{"formula": "SnSTe", "sg": "R-3m", "xc": "rVV10", "remark": "without LO-TO splitting", "highest phonon wavenumber at q = 0 (without LO–TO splitting) [cm-1]": 264}
{"formula": "CuHfGe", "sg": "P63mc", "case": "with the lattice vectors of HfCuSn", "xc": "HSE06", "remark": "without LO-TO splitting", "highest phonon wavenumber at q = 0 (without LO–TO splitting) [cm-1]": 170}
{"formula": "GaIn3Cd2O8", "sg": "R-3m", "xc": "r2SCAN", "remark": "without LO-TO splitting", "highest phonon wavenumber at q = 0 (without LO–TO splitting) [cm-1]": 625}
{"formula": "Zn3CdMgTe5", "sg": "R3m", "xc": "r2SCAN", "remark": "without LO-TO splitting", "highest phonon wavenumber at q = 0 (without LO–TO splitting) [cm-1]": 281}
{"formula": "Zn3K6O", "sg": "C2/m", "xc": "MACE-MPA-0 (machine-learned potential)", "remark": "without LO-TO splitting", "highest phonon wavenumber at q = 0 (without LO–TO splitting) [cm-1]": 252}
{"formula": "Hf2Ba3O7", "sg": "I4/mmm", "case": "(100)-plane biaxial strain: +1.5%, cell clamped out of plane", "xc": "PBEsol", "remark": "without LO-TO splitting", "highest phonon wavenumber at q = 0 (without LO–TO splitting) [cm-1]": 638}
{"formula": "monoclinic Cu2GeS3", "case": "(001) biaxial strain, ε = -0.75%", "xc": "r2SCAN", "remark": "without LO-TO splitting", "highest phonon wavenumber at q = 0 (without LO–TO splitting) [cm-1]": 404}
{"formula": "RhPbCl6", "sg": "R-3m", "xc": "PBEsol", "remark": "without LO-TO splitting", "highest phonon wavenumber at q = 0 (without LO–TO splitting) [cm-1]": 326}
{"formula": "Ca2Li2BrCl5", "sg": "P1", "xc": "HSEsol", "remark": "without LO-TO splitting", "highest phonon wavenumber at q = 0 (without LO–TO splitting) [cm-1]": 291}
{"formula": "Zn4CdSe4Te", "sg": "R3m", "case": "(11-20) biaxial strain, ε = +1.6%", "xc": "r2SCAN", "remark": "without LO-TO splitting", "highest phonon wavenumber at q = 0 (without LO–TO splitting) [cm-1]": 225}
{"formula": "A15 V3Pt", "sg": "Pm-3n", "xc": "PET-OMat-S (machine-learned potential)", "remark": "without LO-TO splitting", "highest phonon wavenumber at q = 0 (without LO–TO splitting) [cm-1]": 297}
{"formula": "AlTiO3", "sg": "R-3", "xc": "PBEsol", "remark": "without LO-TO splitting", "highest phonon wavenumber at q = 0 (without LO–TO splitting) [cm-1]": 714}